1. PbSi₇C₈ [F4̄3m]: HSE06 calculated band gap 2.3 eV
2. PF₃ [Ama2]: r2SCAN+D3(BJ) (remark: without LO-TO splitting) highest-frequency Γ mode without LO–TO splitting 844 cm^-1